Calculated properties

wurtzite AlN (P63mc), Y on Al's site next to interstitial N, charge +1, spin 1, about C1 symmetry, nucleus: Al with 4 N at 1.84 to 1.88 Å, 2.75 Å from the atom with the most spin
functional: r2SCAN on HSE06 geometries
²⁷Al quadrupolar coupling constant: 12.7 MHz
spin-up minus spin-down electron count in the atom's Voronoi cell: 0.040 electrons